At the r2SCAN+rVV10 level, CsNaHfS<sub>3</sub> in Cmcm shows a 5p orbital population per Cs atom (occupied states) of 6.0, an occupied Cs 5p band center relative to the valence band maximum of -7.49 eV, a 5d orbital population per Hf atom (occupied states) of 2.7, a 3p orbital population per S atom (occupied states) of 4.9 and an occupied S 3p band center relative to the valence band maximum of -1.59 eV.
At the r²SCAN level, La<sub>8</sub>CoRh<sub>3</sub> in R-3m shows a 5d orbital population per La atom (occupied states) of 2.1, a La 5d-band center vs. E<sub>F</sub> (occupied states) of -1.70 eV, a 4f orbital population per La atom (occupied states) of 0.2, a La 4f-band center vs. E<sub>F</sub> (occupied states) of -1.93 eV, a 3d orbital population per Co atom (occupied states) of 8.0 and a Co 3d-band center vs. E<sub>F</sub> (occupied states) of -1.63 eV.
According to r²SCAN, CeNiSi in I4<sub>1</sub>md has an intraband plasma frequency of 1.96 eV, a r.m.s. Fermi speed of 1.51 ×10⁵ m/s, a ρ·λ of 23.1 ×10⁻¹⁶ Ω m², a plasma frequency along the direction where it is lowest of 1.37 eV, an ω<sub>p</sub>,max of 2.19 eV and a resistivity × MFP along the best axis of 18.5 ×10⁻¹⁶ Ω m².
At the r²SCAN level, Mg<sub>2</sub>Rh<sub>5</sub>AlB<sub>2</sub> in P4/mbm shows a density of states at the Fermi level of 0.25 per eV per atom.
At the r²SCAN level, La<sub>3</sub>RhGa<sub>3</sub>Si<sub>2</sub> in P-62m shows an interband imaginary permittivity ε″ at 0.5 eV of 11, an interband imaginary permittivity ε″ at 0.75 eV of 19, an interband imaginary permittivity ε″ at 1 eV of 21, an interband imaginary permittivity ε″ at 1.25 eV of 26, an interband imaginary permittivity ε″ at 1.5 eV of 28 and an interband imaginary permittivity ε″ at 2 eV of 31.
At the r2SCAN shifted to the HSE06 gap level, NaMgPO<sub>4</sub> in Pnma shows a refractive index for 589 nm light polarised parallel to the a-axis of 1.58, a RI at 589 nm (along b) of 1.57 and a refractive index along the c axis at 589 nm of 1.59.
According to HSE06, Cs<sub>3</sub>Rb<sub>3</sub>AlF<sub>8</sub> in R-3m has a calculated band gap of 0.0 eV.
According to r²SCAN, CaScRh2 in P4/mmm has a C<sub>11</sub> of 172 GPa, a C<sub>12</sub> of 70.8 GPa, a C<sub>13</sub> of 70.2 GPa, a C<sub>33</sub> of 155 GPa, a C<sub>44</sub> of 39.4 GPa and a C<sub>66</sub> of 37.4 GPa.
According to r²SCAN, Y<sub>2</sub>NiRhAl<sub>4</sub> in Amm2 has an intraband plasma frequency of 3.76 eV, a r.m.s. Fermi speed of 4.15 ×10⁵ m/s, a ρ·λ of 15.8 ×10⁻¹⁶ Ω m², a plasma frequency along the direction where it is lowest of 2.96 eV, an ω<sub>p</sub>,max of 4.58 eV and a resistivity × MFP along the best axis of 11.4 ×10⁻¹⁶ Ω m².
At the r2SCAN+rVV10 level, Ag<sub>2</sub>BiSnTe<sub>4</sub> in P2/m shows a closest Ag–Te contact distance of 2.96 Å, a closest Sn–Te contact distance of 3.09 Å and a closest Bi–Te contact distance of 3.12 Å.
According to r²SCAN, ordered Hf<sub>0.25</sub>Ti<sub>0.75</sub>O<sub>2</sub> in P-1 has a C<sub>45</sub> of -5.4 GPa, a C<sub>46</sub> of -0.4 GPa and a C<sub>56</sub> of 22.9 GPa.
According to r2SCAN+rVV10, NpO2Cl in P21/m has a ΔH<sub>f</sub> of -2.9 eV per atom.
According to r²SCAN, YZrNi<sub>10</sub> in Pmmm has a mean atomic volume of 13 Å³ per atom.
According to r²SCAN, La<sub>5</sub>YAl<sub>6</sub> in Immm has a CIE 1976 lightness of 81, a redness (a*) of 2, a CIE b* of -5 and a C*<sub>ab</sub> of 5.
According to r2SCAN + spin-orbit coupling, In<sub>2</sub>CrTe<sub>4</sub> in P-3m1 has a MCA constant of 0.37 MJ/m³, an E<sub>MAE</sub> of 0.54 meV per magnetic atom and a spin-only magnetisation of 0.20 T.
At the r2SCAN+rVV10 level, C<sub>14</sub>H<sub>20</sub>N<sub>2</sub>O<sub>4</sub> in C2/c shows an energy separation between the two highest valence bands of 0.00 eV.
According to r2SCAN+rVV10, CsYSnTe<sub>3</sub> in P2<sub>1</sub>/m has an electron band mass of 0.38 m₀.
At the r2SCAN+U shifted to the HSE06 gap level, Li<sub>3</sub>Fe<sub>2</sub>RhO<sub>6</sub> in C2/m shows an optical absorption edge at 1 μm⁻¹ (direct transitions only) of 3.04 eV, a calculated excess of the optical onset over the energy gap of 0.09 eV, an optical absorption edge at 10 μm⁻¹ (direct transitions only) of 3.07 eV, a linear absorption coefficient (direct transitions, 589 nm) of 0.00 per μm and a limiting efficiency of a 0.5-micrometre-thick solar cell based on the direct absorption spectrum of 4.0 %.
At the r²SCAN level, BaSr2MnS4 in Cmcm shows a mean Mn spin magnetic moment including the spin polarization it induces of 4.93 Bohr magnetons.
At the r²SCAN level, D022-MgAl<sub>3</sub> shows a Fermi-level DOS projected onto Al 3p orbitals (per eV per Al atom) of 0.30.
At the r2SCAN+rVV10 level, Sr<sub>5</sub>As<sub>4</sub> in Cmce shows an electron band mass of 0.99 m₀.
At the r²SCAN level, Sc<sub>2</sub>MgGa<sub>3</sub> in Fmmm shows a NN Ga–Ga separation of 2.52 Å, a closest Mg–Ga contact distance of 2.59 Å, a closest Sc–Ga contact distance of 2.98 Å and a closest Sc–Mg contact distance of 3.03 Å.
According to r²SCAN, Au<sub>5</sub>GeSb<sub>4</sub> in I4/mmm has a closest Au–Ge contact distance of 2.70 Å and a closest Au–Sb contact distance of 2.76 Å.
At the r²SCAN level, Hf<sub>2</sub>ZnAl<sub>3</sub> in P6<sub>3</sub>/mmc shows an interband imaginary permittivity ε″ at 3 eV of 19 and an interband imaginary permittivity ε″ at 5 eV of 11.
According to r²SCAN, YGaIrO<sub>6</sub> in P-31c has a bandgap pressure coefficient α<sub>P</sub> of -4.4 meV/GPa, a calculated ∂E<sub>g</sub>/∂(ln V) of 0.70 eV, a calculated dE_g^dir/d ln V of 0.91 eV, a fractional change in magnetic moment per fractional change in volume of 0.12 and an incompressibility K of 157 GPa.
At the r²SCAN level, A15 Nb<sub>3</sub>Al in Pm-3n shows a R(450 nm) of 54 %, a R(550 nm) of 60 %, a R(633 nm) of 61 % and a R(650 nm) of 61 %.
According to r²SCAN, CePS in Pnma has a magnetization M of 0.3 μB per atom.
At the r²SCAN level, BaTi<sub>4</sub>N<sub>6</sub> in Cmcm shows an incompressibility of 202 GPa.
According to r²SCAN, Ce<sub>3</sub>Pt<sub>3</sub>InSn<sub>2</sub> in Amm2 has a closest Pt–Sn contact distance of 2.80 Å, a closest Pt–In contact distance of 2.84 Å and a closest Ce–Pt contact distance of 3.08 Å.
At the r2SCAN+rVV10 level, Ag<sub>2</sub>HgGeSe<sub>2</sub>S<sub>2</sub> in Fmm2 shows an electron density-of-states effective mass of 0.064 m₀, an electron effective density of states (Nc) at 300 K of 4.1e+17 per cm³, an E<sub>CB2</sub> − E<sub>CB1</sub> of 2.39 eV, a valence-band hole effective mass of 0.75 m₀, a valence band DOS mass of 2.0 m₀ and an effective density of states in the valence band at 300 K of 7.3e+19 per cm³.
At the r2SCAN+rVV10 level, La<sub>2</sub>BiSb<sub>4</sub> in P-4m2 shows an interband imaginary permittivity ε″ at 0.5 eV of 72, an interband imaginary permittivity ε″ at 0.75 eV of 46, an interband imaginary permittivity ε″ at 1 eV of 23, an interband imaginary permittivity ε″ at 1.25 eV of 17, an interband imaginary permittivity ε″ at 1.5 eV of 13 and an interband imaginary permittivity ε″ at 2 eV of 16.
According to r²SCAN, DyZn<sub>12</sub> in I4/mmm has a 5d orbital population per Dy atom (occupied states) of 3.3, a Dy 5d-band center vs. E<sub>F</sub> (occupied states) of -2.24 eV, a 3d orbital population per Zn atom (occupied states) of 10 and a Zn 3d-band center vs. E<sub>F</sub> (occupied states) of -7.84 eV.